Simulation summary

[r2SCAN meta-GGA] Fe6Co3Pt2Ni [P4mm], Cu substituting for Co (14-fold site), 8.33% Cu: density of electronic states g(E) within roughly 0.4 eV on either side of the Fermi level = 0.617 states/eV per atom, degree of spin polarisation around E_F = -60.85 %, net spin magnetic moment per cell = 100.2 μB, largest local magnetic moment (spin contribution) = 3.341 μB
[r2SCAN meta-GGA] Ac4CoCl5 [Immm], (100) surface, 8.0 Å film: electron affinity = 2.4 eV
[SevenNet-l3i5 (machine-learned potential)] In2Ga5As6Sb [Imm2], neutral Ga-on-As antisite (site 4 of 6), 28-atom cell, from the pure elements: formation energy E_f = 1.3 eV
[r2SCAN meta-GGA] Co1 Ir2 V1 [P4/mmm], substitutional Ti impurity at the vanadium site (Ti(V)), 1/8 substitution: energy of substitution = -0.9 eV
[optB86b-vdW] Pu [Fddd], (010) surface, 4.1 Å thick film: density of electronic states g(E) within roughly 0.2 eV on either side of the Fermi level = 3.776 states/eV per atom
[r2SCAN meta-GGA] Al2 Ni4 Sc1 Ti1 [Amm2]: density of electronic states g(E) within roughly 0.4 eV on either side of the Fermi level = 0.698 states/eV per atom
[BEEF-vdW] Bi1 Cs2 I6 In1 [R-3], (10-10) surface, 5.1 Å thick film (remark: doubtful: it includes the strain energy of another functional's geometry): specific surface energy = 0.2 J m-2
[r2SCAN meta-GGA] In2 Se1 Sn1 [I-42d], (110) surface, 9.0 Å thick film: mean nearest-neighbor separation = 2.745 Å, height difference between the highest and lowest nuclei in the film = 7.854 Å, separation of the closest pair of atoms = 2.695 Å
[DFT (PBEsol)] Cu2MnSiS4 [I-42m], In substituting for Si, 1 in 5: computed ε(lowest unoccupied) − ε(highest occupied) = 0.000 eV
[r2SCAN+rVV10] Li1 Na1 O2 Zn1 [P3m1]: computed E_gap = 2.3 eV
[WC] Cu5 Zr1 [P6/mmm], neutral Cu vacancy (V(Cu)) (12-fold site), 36 atoms per supercell: density of electronic states g(E) within roughly 0.4 eV on either side of the Fermi level = 0.717 states/eV per atom
[r2SCAN meta-GGA] La2CdZnAs2O2 [P-4m2]: lattice parameter a = 4.164 Å, lattice constant c = 9.213 Å
[r2SCAN+D3(BJ)] Bi2 Se2 Te1 [R3m]: average electron effective mass = 0.16 m_e
[r2SCAN meta-GGA] Ge4 Mo2 V3 Zr1 [Amm2]: mass per unit volume = 7.884 g/cm3, mean nearest-neighbor separation = 2.525 Å, lattice parameter a = 3.461 Å, length of lattice vector b = 9.278 Å, lattice constant c = 9.529 Å, average distance from V to its 6 nearest neighbors = 2.588 Å
[HSE06 hybrid DFT] La6InPbGe [P-6]: bulk modulus B_0 = 45 GPa
[DFT (PBEsol)] Co4 Fe1 Ge1 [C2/m], (100) surface, 14.9 Å thick film: net magnetic moment μ = 1.3 μB per atom
[DFT (PBEsol)] Pt2 Sc1 Si1 [Cmcm], (010) surface, 4.9 Å thick film: density of electronic states g(E) within roughly 0.2 eV on either side of the Fermi level = 0.537 states/eV per atom
[HSE06 hybrid DFT] Ba2 O8 Zr3 [C2/m], neutral interstitial Li (Li(i)), 26 atoms per supercell (remark: doubtful): net spin magnetic moment per cell = 0.500 μB, largest local magnetic moment (spin contribution) = 0.091 μB
[HISS] Al3 Cu1 Ni2 [P2_1/m], neutral Cu-on-Ni antisite defect (Cu(Ni)) (site 2 of 2), 24 atoms per supercell: density of electronic states g(E) within roughly 0.4 eV on either side of the Fermi level = 0.196 states/eV per atom
[r2SCAN meta-GGA] Mg1 O1 Sc2 [R3m], (11-20) surface, 8.0 Å thick film: density of electronic states g(E) within roughly 0.2 eV on either side of the Fermi level = 0.865 states/eV per atom
[DFT-LDA] Ni1 O4 Zn2 [Imma], neutral Zn vacancy (V(Zn)) (6-fold site), 28-site supercell, all Δμ = 0 relative to the elemental phases (remark: doubtful: it includes the strain energy of another functional's geometry): formation energy E_f = 5.4 eV
[DFT (PBEsol)] Cu1 Pd2 Zr1 [Pmmn], (100) surface, 4.6 Å thick film: specific surface energy = 1.7 J m-2
[DD-PBE0] wurtz-kesterite Li2ZnGeSe4: computed maximum bandgap in the neighbourhood of the Fermi energy = 3.159 eV, computed ε(lowest unoccupied) − ε(highest occupied) = 3.159 eV; vs experiment: band gap 1.86 eV (monoclinic)
[r2SCAN+D4] Cd1 Mg3 S8 Zn4 [P3m1], neutral Mg vacancy (V(Mg)) (site 2 of 3), 64 atoms per supercell (remark: doubtful: the moment doesn't fit the electron count, so bands are partly filled on this k-mesh): net spin magnetic moment per cell = 1.661 μB, largest local magnetic moment (spin contribution) = 0.365 μB